## TaZn3 (space group P4/mmm)
LDA results
D(E) averaged from about 0.2 eV below to about 0.2 eV above EF: 0.245 states/eV per atom